DFT results

a wurtzite Al<sub>0.67</sub>Sc<sub>0.33</sub>N(0001) film sandwiched between two Pt(111) electrodes under short-circuit boundary conditions (8 cation planes thick, ordered alloy with zigzag chains of the rarer cation, fcc Pt strained to fit the film, abrupt single-domain model, with 1/3 N removed and 1/3 O added for each outermost cation at its top interface, polarized toward the top interface) was studied in RPBE on r2SCAN+rVV10 geometries (remark: not checked against measurements; includes any change in the interface's reconstruction), where its energy change from the stoichiometric interface (relative to N2 and O2 at 0 K, uncorrected) equals -3.45 eV per N replaced.

Within RPBE on r2SCAN+rVV10 geometries, a wurtzite Al<sub>0.67</sub>Sc<sub>0.33</sub>N(0001) film sandwiched between two Al(111) electrodes under short-circuit boundary conditions (8 cation planes thick, ordered alloy with zigzag chains of the rarer cation, fcc Al strained to fit the film, abrupt single-domain model, with 1/3 N removed and 1/3 O added for each outermost cation at its top interface, polarized away from the top interface) (remark: not checked against measurements; an electrode reconstructed in the reference capacitor; includes any change in the interface's reconstruction) is found to have an energy change from the stoichiometric interface (relative to N2 and O2 at 0 K, uncorrected) of -3.12 eV per N replaced.